First-principles data

When the reaction O-H* + InMe2(dmp) → O-InMe(dmp)* + CH4 (first ligand exchange; dmp = 3-dimethylaminopropyl) on SiO2(101) (α-cristobalite, 4.9 single silanols/nm²) (periodic cell with a 1.63 nm² cross section) is calculated with r2SCAN+rVV10 (remark: charges from the smooth valence density), the Bader charge of the reacting O atom at the transition state is -1.51 e, the Bader charge of the reacting H atom at the transition state is 0.49 e, the Bader charge of the reacting In atom at the transition state is 1.30 e and the Bader charge of the reacting C atom at the transition state is -0.38 e.

When the etch step COF2(g) → COF (on 1 Al and 1 O) + F (on 1 Al), with the surface's Al-Al, Al-O and Al-O parted (COF2 breaking its C-F bond) on adsorbate-free (0001) surface of alpha-phase Al2O3 (periodic slab with a lateral area of 1.37 nm²) is calculated with r2SCAN+rVV10 (remark: charges from the smooth valence density), the Bader charge of the reacting O atom at the transition state is -1.54 e, the Bader charge of the reacting Al atom at the transition state is 2.48 e, the Bader charge of the reacting C atom at the transition state is 2.30 e and the Bader charge of the reacting F atom at the transition state is -0.66 e.

We ran r2SCAN+rVV10 on the etch step COF2(g) → COF (on 1 O) + F (on 1 W) (COF2 breaking its C-F bond) on clean m-WO3(001) (lateral cell area of 1.08 nm²) and found that its Bader charge of the reacting O atom at the transition state is -0.88 e.

When the etch step *InF3 + HF(g) → *InF3-F + H (on 1 O) (HF splitting its H-F bond) on bixbyite-structure In2O3(111) after fluorination, 10.1 F·nm⁻² (at a site with one In that starts bonded to O at 2.09, O at 2.17, O at 2.29, F at 2.11, F at 2.16 and F at 2.24 Å, 1.78 nm² cell) is calculated with r2SCAN+rVV10 (remark: the surface has many forms, and lower ones may exist; charges from the smooth valence density), the Bader charge of the reacting O atom at the transition state is -1.26 e, the Bader charge of the reacting In atom at the transition state is 2.09 e, the Bader charge of the reacting F atom at the transition state is -0.75 e and the Bader charge of the reacting H atom at the transition state is 0.72 e.